| Compound | Space group | System | Method | Result |
|---|---|---|---|---|
| Mg8SnGe3 | Pm-3m | - | HSE06 | calculated band gap 0.24 eV |
| L21 HfNi2Al | - | with the lattice vectors of HfNi2Ga | PBEsol | DOS near E_F (about ±0.2 eV) 0.706 states/eV per atom; mean carrier speed at the Fermi energy 3.940 10⁵ m/s; maximum site-projected spin moment 0.000 Bohr magnetons |
| cubic YScCu2 | Fm-3m | - | r2SCAN | DOS near E_F (about ±0.4 eV) 0.656 states/eV per atom |
| BeHgZnTe3 | P3m1 | - | PBEsol | a-axis lattice constant 4.279 Å; c-axis length 10.61 Å; calculated density 6.491 g cm⁻³; average nearest-neighbor distance ⟨d_NN⟩ 2.564 Å |